Computed values

## CoIrPd (#59), Mössbauer hyperfine parameters of 193Ir
r2SCAN meta-GGA results
δ(Ir) relative to metallic Ir: 0.53 mm/s